SiH₄* + Cl* → SiH₃* + HCl* on Si-terminated CoSi₂(111) with a Cl precoverage of 9.9 per nm², supercell area of 1.12 nm² / r2SCAN+rVV10//rev-vdW-DF2 (remark: the same calculation in rev-vdW-DF2 missed its lab check on clean surfaces' barriers; the layer has a lower arrangement that the search missed; the barrier may be too high, as the path starts above the reactants' lowest state; the surface itself rearranges; the layer rearranges into a higher form than its reference, and a lower one may exist; may include a further rebuilding of the surface; the clean surface's value is doubtful) / difference in gas-referenced transition-state energy between the covered and clean surfaces (covered − clean): 3.87 eV
α-cristobalite SiO₂ (101) with silanol number αOH = 4.9 nm⁻² (single silanols), Ga atom (in C4H11GaN2; bonded to 2 N, and to 2 O of the surface) of the adsorbed product of the step O-Ga(NMe2)2* + H → O-Ga(NMe2)(NMeCH2)* + H2 (earlier: Ga(NMe2)3 monomer binds at O-H and loses NMe2 as HNMe2), 0.61 nm⁻² coverage / PBEsol ΔSCF on r2SCAN+rVV10 geometries (remark: its lab check passed, but had no case like this; its calibration, in a metal, may not carry over; the product may have lower forms) / Ga 2p3/2 binding energy (referenced to the vacuum level of the adsorbate-free surface, calibrated to one measured line): 1123.47 eV
β-Si3N4 [P63/m], Ge on Si's site next to Ge on Si's site, net spin 1 μB at charge -1 and 0 μB at charge -2, in a metastable form at charge -2 / HISS (remark: one charge is never the lowest (negative U); such barriers missed their lab check, and real ones can be far lower) / classical activation energy for electron capture at charge -1, from the CC diagram: 0.09 eV / activation barrier for capture of an electron at charge -1, Marcus model: 0.09 eV
non-crystalline In-Zn oxide of metal composition In:Zn = 2:1, O atom (bonded to 2 In and 2 Zn; 2.80 Å from the defect) at an O vacancy (charge 0; the missing O was bonded to 3 In and 1 Zn; nearest metals In at 1.6 Å, In at 2.1 Å, In at 2.4 Å, Zn at 2.7 Å and In at 3.7 Å) / LAK on r2SCAN geometries (remark: such values missed their lab check; a learned potential made the glass; it may ionize in a larger cell) / ¹⁷O NMR quadrupolar coupling parameter C_Q: 2.31 MHz
OH-terminated m-HfO₂(001) (7.6 bridging OH nm⁻²), C atom (bonded to 2 C and N) of intact adsorbed aniline, 0.95 nm⁻² coverage / PBEsol ΔSCF on r2SCAN+rVV10 geometries (remark: not checked against measurements) / ΔEB(C 1s) relative to C bound to N and 2 C in aniline(g): -0.29 eV
Co(0001) (clean surface), surface Co atom (bonded to 9 Co, and to C and N of the adsorbate; 0.1 Å below the adsorbate-free surface's top heavy atom) beside intact adsorbed benzotriazole, 1.19 nm⁻² coverage / PBEsol ΔSCF on r2SCAN+rVV10 geometries (remark: its lab check passed, but had no case like this; about the mean of a spin-split line) / Co 2p3/2 CLS relative to the substrate component: -0.24 eV
interstitial hydrogen close to the interface of a-Al₂O₃ on 1L MoS₂, 2.4 Å into the amorphous Al2O3 from interface 1, bonded to 1 O at charge +1, bonded to 1 H at charge -1, Fermi level at the VBM of monolayer MoS2, against H2 molecules / r2SCAN+rVV10 (remark: one site in one model; not checked against measurements) / formation energy of the defect with charge q = 0: 2.12 eV
clean (001)-oriented C54 TiSi₂ surface, surface Si atom (bonded to 2 Si and 4 Ti, and to C of the adsorbate; 0.1 Å below the adsorbate-free surface's top heavy atom) beside intact adsorbed CF, 0.64 nm⁻² coverage / r2SCAN on r2SCAN+rVV10 geometries (remark: the thin slab distorts; the surface is metastable, as it has a lower form; at best metastable, as a reacted form is lower) / ground-state q_Bader(Si): 0.24 e / Bader atomic charge q(Si) in the core-hole final state, hole charge counted: -0.48 e
non-crystalline Ga-Zn oxide of metal composition Ga:Zn = 5:1, Ga atom (bonded to 4 O; 3.95 Å from the defect) at an O vacancy (charge 0; the missing O was bonded to 3 Ga; nearest metals Ga at 1.4 Å, Ga at 1.6 Å, Ga at 2.0 Å, Ga at 2.8 Å and Zn at 3.1 Å) / r²SCAN (remark: such values missed their lab check; a learned potential made the glass) / ⁷¹Ga quadrupole coupling constant (C_Q): 12.7 MHz / quadrupole asymmetry parameter η: 0.63
Ir(111) (clean surface), Cl atom (bonded to W) of intact adsorbed WCl5, 0.98 nm⁻² coverage / r2SCAN ΔSCF on r2SCAN+rVV10 geometries (remark: its lab check passed, but had no case like this; a charge-transfer final state, so the main line may lie higher) / EB(Cl 2p3/2) (EF = 0, calibrated to one experimental line): 197.55 eV
first transition state in the aqueous cleavage of the Si-O bond of Si(CH2OH)(OH)2-OSiH3 (a cluster model of a low-k film or a silane's monolayer) by water (helped by H3PO4), 3 further explicit waters, etchant at 1 mol/L, associative path; at this point: Si-O forms and H transfer / B3LYP-D4/C-PCM (remark: a structure keeps a stray imaginary mode) / silicon–oxygen separation along the bond to the leaving group: 1.790 angstrom / imaginary frequency magnitude: 288 cm-1 / Si···O distance for the bond being formed: 1.841 angstrom / bond angle between the attacking and departing groups: 177 °
HfN [Fm-3m], Os migration by the vacancy mechanism, on Hf's site, paired with a vacancy of Hf, rich limits set by the pure elements or spontaneous vacancies, ignoring other compounds / RPBE on r2SCAN geometries (remark: the same calculation in r2SCAN missed its lab check; diffusion in real samples may be far faster) / Q with thermal equilibrium vacancies (Hf-rich limit): 3.14 eV / Q with thermal equilibrium vacancies (N-rich limit): 2.37 eV